1. ordered GaTe0.5S0.5 [#186], +2.4% biaxial strain in the (0001) plane: rVV10 E(ε) − E(0) 8.154 meV per atom, average in-plane stress (tensile positive) 1.934 GPa
2. CoCN2 [#194]: MACE-MPA-0 (machine-learned potential) formation energy per atom 0.3 eV/atom
3. LaHfNbO6 [#163]: SevenNet-0 (machine-learned potential) atomic volume 15 Å^3/atom
4. Hg4SSe2Te [I-42m]: HISS+SOC atomic volume 29 Å^3/atom
5. Pt2AuCu [#123]: r²SCAN formation energy per atom 0.0 eV/atom
6. ordered CaS0.5Se0.5 [#160]: GGA-PBEsol atomic volume 24 Å^3/atom
7. Zr2CAs [P63/mmc], on the lattice of Ti2CAs: LAK density of electronic states g(E) within roughly 0.2 eV on either side of the Fermi level 0.513 states/eV per atom
8. Li2ThSnSe4 [#10]: PET-OMat-S+D3(BJ) (machine-learned potential) lowest zone-centre optic mode frequency (negative when imaginary) 43.23 1/cm
9. Cs4AuHCl2 [#10], +1% uniaxial strain along [010]: DD-RSH-CAM calculated Eg^dir 4.949 eV
10. Sr2GeTe2F2 [#115]: r²SCAN lowest zone-centre optic mode frequency (negative when imaginary) 34.45 1/cm
11. Al3GaP2Sb2 [#6]: GGA-PBEsol empirically estimated Vickers hardness 5.385 GPa, aggregate compressional wave velocity VP 5.435 km/s, polycrystalline transverse sound velocity 3.026 km/s, elastic Debye temperature θD 346.3 K
12. CaSnO3 [Cmcm], -1% uniaxial strain along [100]: r²SCAN lowest zone-centre optic mode frequency (negative when imaginary) 90.97 1/cm, average electronic part of the relative permittivity 3.899, static refractive index n(0) averaged over directions 1.975
13. B19 MoPt, +3.6% shear strain between [010] and [001]: HSE lowest zone-centre optic mode frequency (negative when imaginary) 95.99 1/cm
14. Pb2SnSiAs4 [#82]: GGA-PBEsol (remark: doubtful: the gap is so narrow that the bands may be crossed or inverted) calculated Eg^dir 0.409 eV
15. Mg2SiS4 [#121]: r2SCAN+SOC formation energy per atom -1.3 eV/atom
16. NbW2Si6 [#21]: WC density of electronic states g(E) within roughly 0.2 eV on either side of the Fermi level 0.248 states/eV per atom